Calculated properties

[HSE06] BaNi3P2 in C2/m, (100) surface, 6.6 Å film: work function = 2.33 eV
[r2SCAN+rVV10] Ni₅Si₂ in Cccm, orthorhombic, (1 1 0) face, 10.0 Å thick film: work function = 4.88 eV
[HSE06] CaMg₂Cu₄, (100)-oriented slab, slab thickness of about 13 Å, indexed in the ordered cell, Cu atoms nearest the surface replaced with Ag: work function = 3.78 eV
[r2SCAN] ScHfZn₂ in Fm3̄m, cubic, (1 1 0) face, 4.6 Å thick film: work function = 3.46 eV
[r2SCAN+SOC] MgIrP in Pnma, (100) surface, 6.4 Å film: work function = 4.37 eV
[PBEsol] La₃Zn₂Al in P4/mmm, tetragonal, (1 1 0) face, 5.2 Å thick film: work function = 2.91 eV
[HSE06] Ca2YAu3 in Cmmm, (010) surface, 22.8 Å film: work function = 2.91 eV
[LDA] Ti₅Mo in P1̄, triclinic, (0 0 1) face, 19.8 Å thick film: work function = 4.43 eV
[MS-B86bl] NbVRu₂ in P4/mmm, tetragonal, (1 1 0) face, 6.2 Å thick film: work function = 4.52 eV
[LDA] Te in Pm3̄m, cubic, (1 1 1) face, 9.1 Å thick film: work function = 4.68 eV; vs measured: Te (phase not stated): work function 4.95 eV (listed as electronic, not thermal, work function)
[HSE06] Sr₆Sb₃O₂ in I4/mmm, tetragonal, (1 0 1) face, 14.6 Å thick film: work function = 3.21 eV
[HISS] MgSc₅Ni₄ in P4/mmm, tetragonal, (1 1 0) face, 6.7 Å thick film: work function = 3.49 eV
[PBEsol] TiAl₂ in Pmmn, orthorhombic, (0 1 0) face, 9.4 Å thick film: work function = 4.04 eV
[r2SCAN] Pd₂CuIn in P3m1, trigonal, (112̄0) face, 5.8 Å thick film: work function = 4.41 eV
[PBEsol] TaMo₇ in R3̄m, rhombohedral, (101̄0) face, 3.9 Å thick film: work function = 4.20 eV
[PBEsol] BaCuGe₃ in I4mm, tetragonal, (1 0 0) face, 9.0 Å thick film: work function = 3.60 eV
[vdW-DF3-opt1] VMoP₂ in P3̄m1, trigonal, (101̄0) face, 5.4 Å thick film: work function = 5.00 eV
[optPBE-vdW] Mg4Zn3 in P63/m, (0001) surface, 6.9 Å film: work function = 3.96 eV
[r2SCAN+rVV10] CoCuAl in P2₁/m, monoclinic, (1 0 0) face, 15.4 Å thick film (remark: doubtful: the cells may be in different spin or electronic states, so their differences needn't come from the stated change): work function = 4.46 eV
[r2SCAN+rVV10] Zr3CoGe2 in Pnma, (001) surface, 5.2 Å film: work function = 3.96 eV
[mBEEF] Au₈Zn₂Sn in C2/m, monoclinic, (1 1 0) face, 7.7 Å thick film (remark: doubtful: the cells may differ in a second way, such as a distortion that only some of them made, so their differences needn't come from the stated change): work function = 4.65 eV
[r2SCAN] Nb₈W in I4/mmm, tetragonal, (1 1 0) face, 20.8 Å thick film: work function = 4.59 eV
[BLYP] NbNiAl₂ in P4/mmm, tetragonal, (1 1 0) face, 6.0 Å thick film: work function = 4.05 eV
[SOGGA] Nb₂V₂C₃ in C2/m, monoclinic, (0 0 1) face, 14.9 Å thick film: work function = 3.77 eV
[r2SCAN+rVV10] LaNi₂Si₂ in P4/nmm, tetragonal, (1 0 0) face, 4.0 Å thick film: work function = 3.67 eV
[HISS] GdRu4Sn6 in I-42m, (100) surface, 10.2 Å film: work function = 4.31 eV
[r2SCAN] BaYZn₂Ge₂, (112̄0)-oriented slab, slab thickness of about 8 Å, indexed in the ordered cell, Zn atoms nearest the surface replaced with Cd: work function = 3.65 eV
[r2SCAN+SOC] TaPdZn₂ in P4/mmm, tetragonal, (1 1 0) face, 6.1 Å thick film (remark: doubtful: the k-mesh, or the interpolation on it, may be too coarse): work function = 4.46 eV
[HSE06] PtZn₃, (100)-oriented slab, approximately 8 Å thick, with Ni on the outermost Pt sites (remark: doubtful): work function = 4.32 eV
[HSE06] Hf3RhCu2, (110) film, about 9 Å thick ({110} on the underlying cubic axes), with Au for the outermost Cu: work function = 4.15 eV
[BEEF-vdW] TiPt₂Zn₂ in C2/m, monoclinic, (0 0 1) face, 13.3 Å thick film: work function = 4.74 eV
[HSE06] SrCa₂Mg₂Ga₂ in R3̄m, rhombohedral, (112̄0) face, 7.3 Å thick film: work function = 3.21 eV